{"formula": "tetragonal Ca2BiH2", "sg": "I4/mmm", "case": "element: Bi", "xc": "PBEsol, harmonic", "lowest non-acoustic phonon frequency at Γ using the PBEsol functional (negative values denote imaginary modes) [cm^-1]": 104, "highest zone-centre vibrational frequency in PBEsol neglecting LO–TO splitting [cm^-1]": 995, "minimum phonon wavenumber over wave vectors that double the unit cell (DFT-PBEsol, negative when imaginary) [cm^-1]": 49, "GGA-PBEsol frequency of the leading phonon instability (negative, 0 if absent) [cm^-1]": 0, "PBEsol highest phonon frequency ω_max [cm^-1]": 1055, "average phonon frequency (PBEsol) [cm^-1]": 449}